rhombohedral SrNiTi(PO₄)₃ (R3, no. 146) | r2SCAN+U | per-atom electron population of the occupied Ni(3d) states: 8.1 | occupied Ni 3d band centre relative to the VBM: -2.72 eV | per-atom electron population of the occupied Ti(3d) states: 1.9 | occupied Ti 3d band centre relative to the VBM: -4.32 eV | per-atom electron population of the occupied P(3p) states: 1.0 | occupied P 3p band centre relative to the VBM: -5.29 eV
monoclinic La₃Ni₇Ga₄ (C2/m, no. 12) | r2SCAN | per-atom electron population of the occupied La(5d) states: 2.4 | occupied La 5d band center relative to the Fermi level: -2.73 eV | per-atom electron population of the occupied La(4f) states: 0.2 | occupied La 4f band center relative to the Fermi level: -1.64 eV | per-atom electron population of the occupied Ni(3d) states: 8.9 | occupied Ni 3d band center relative to the Fermi level: -1.82 eV
NiSbS (P21/c) | r2SCAN | per-atom electron population of the occupied S(3p) states: 4.6 | occupied S 3p band center relative to the Fermi level: -4.58 eV
C12H14ClN4O7Re (P-1) | r2SCAN+rVV10 | per-atom electron population of the occupied Re(5d) states: 5.7 | occupied Re 5d band centre relative to the VBM: -2.25 eV | per-atom electron population of the occupied C(2p) states: 2.6 | occupied C 2p band centre relative to the VBM: -5.12 eV | per-atom electron population of the occupied O(2p) states: 4.6 | occupied O 2p band centre relative to the VBM: -4.30 eV